DFT-LDA predicts that RhGeO4 [Cmmm] has a calculated band gap of 0.00 eV.

MS2 gives LaZr2Ir2 [I4/mmm] (at 1 GPa) a calculated band gap of 0.00 eV.

DFT-LDA predicts that ZnCuSn$_2$P$_3$Sb [#1] has a calculated band gap of 0.00 eV.

HSE12s gives Ti$_2$PdAl$_3$ intermetallic [#166] a calculated band gap of 0.00 eV.

HSE predicts that monoclinic HfO$_2$ [#14] has a calculated band gap of 5.66 eV. In the lab, it shows a band gap of 5.7 eV (monoclinic).

MGGAC predicts that berndtite (SnS$_2$) [#164] (+1.6% uniaxial strain along [11-20]) has a calculated band gap of 2.10 eV. Experiment gives unstrained SnS2 (CdI2 type, P-3m1) a band gap of 2.21 eV (indirect, optical absorption).

MN12-SX gives α-GeTe [R3m] (+0.5% uniaxial strain along [1-100]) a calculated band gap of 1.34 eV. As measured, unstrained GeTe (R3m) has an optical gap of 0.8 eV (crystalline, approximate absorption edge, probably Burstein-shifted above the true gap).

HSE gives ordered Cd$_{0.75}$Zn$_{0.25}$Se [#8] a calculated band gap of 1.63 eV.